DFT results

barium zinc oxysulfide (Cmcm) | r²SCAN | total (electronic + ionic) dielectric constant: 15.1